First-principles data

| compound | space group | system | functional | remark | surface energy per unit area [J/m²] |
|---|---|---|---|---|---|
| TaTiSi$_{2}$ | R$\bar{3}$m, rhombohedral | (11$\bar{2}$0) face, slab thickness = 5.4 Å | DFT (PBEsol) | - | 2.13 |
| RhAg$_{3}$Zn$_{4}$ | P4/mmm, tetragonal | (110) face, slab thickness = 10.8 Å | DFT-LDA | doubtful: it includes the strain energy of another functional's geometry | 1.73 |
| PtNi$_{4}$Cu$_{4}$ | I4/mmm, tetragonal | (110) face, slab thickness = 10.7 Å | r2SCAN meta-GGA | - | 2.15 |
| CaAlSi | I4$_{1}$md, tetragonal | (100) face, slab thickness = 6.3 Å | DFT (PBEsol) | - | 1.05 |